{"compound": "AlB2-type GdSi₂", "method": "r²SCAN", "net magnetization [μB/atom]": 0.00}
{"compound": "rhombohedral Rb₂Ir₃O₈", "space_group": "R3̄m", "method": "r²SCAN", "remark": "the magnetic order is undecided", "net magnetization [μB/atom]": 0.00}
{"compound": "trigonal Ca₂PF", "space_group": "P3m1", "method": "r²SCAN", "net magnetization [μB/atom]": 0.00}
{"compound": "orthorhombic Ag₅Al₄", "space_group": "Cmcm", "method": "r²SCAN", "net magnetization [μB/atom]": 0.00}